Simulation summary

Formula, Method, Remark, Vertical offset of Hf above the highest atoms of the clean substrate [Å], off-center displacement of Hf [Å], Nearest-neighbor Hf–Al distance [Å], Nearest-neighbor Hf–Cu distance [Å], Bader charge on Hf [e], Maximum host-atom displacement Δr_max [Å]
θ-CuAl2(001) slab with one Hf atom substituted at the Cu site 1.0 Å below its Al-terminated surface, rev-vdW-DF2, "a whole plane shifted sideways, so it may depend on the slab's size", -0.56, 0.79, 2.79, 2.90, 0.75, 1.35